DFT results

rev-vdW-DF2 gives the band of the C-H stretch of CH bonded to two C and Hf (mixed with the O-H stretch of hydrogen-bonded OH bonded to Si; 11 modes per cell) at the reacting site after the step O-Hf(C5H5)2Cl* + H2O → O-Hf(C5H5)2(OH)* + HCl (earlier: HfCp2Cl2 binds at O-H and loses Cl as HCl) on α-cristobalite SiO₂(101) slab bearing 4.9 single silanols (≡Si-OH) per square nanometer of surface (1.6 nm² surface cell) (remark: not checked against measurements; the product may have lower forms) an infrared intensity (per cell, field normal to the surface) of 240 km/mol.

HSE06 on r2SCAN geometries gives an O atom (bonded to 1 In and 3 Zn; 2.81 Å from the defect) at an O vacancy holding two H (charge +2; as one H on metal and a hydroxyl; the missing O was bonded to 1 In and 2 Zn; nearest metals Zn at 1.7 Å, In at 2.1 Å, Zn at 2.5 Å, In at 3.4 Å and In at 3.5 Å) in amorphous In-Zn oxide (In:Zn = 2:1) (remark: such values missed their lab check; a learned potential made the glass) a quadrupole coupling C_Q of ¹⁷O of 3.69 MHz.

DD-PBE0 on HSE06 geometries predicts that a Be–C defect pair (Be_B–C_N) in c-boron nitride (charge -1, spin 1/2, about C3v symmetry, nucleus: B with 4 N at 1.55 to 1.57 Å, 3.83 Å from the atom with the most spin, mean of 3 alike) has an isotropic ¹¹B hyperfine coupling a of 3.31 MHz, an axial ¹¹B hyperfine coupling b (A∥ = a + 2b) of 1.00 MHz, a quadrupole coupling eQVzz/h of ¹¹B of -0.18 MHz and a net spin on the atom (in its Voronoi cell) of 0.005 electrons.

HSE06 predicts that a Br-on-O substitution (Br_O) in monoclinic hafnium oxide [P2₁/c, No. 14] (charge 0, spin 1/2, on the O site with 3 Hf at a mean 2.08 Å, about C1 symmetry, nucleus: Hf with 7 O at 2.05 to 2.26 Å, 5.48 Å from the atom with the most spin) has a net spin on the atom (in its Voronoi cell) of 0.005 electrons and a net d spin on the atom (in its PAW sphere) of 0.004 electrons.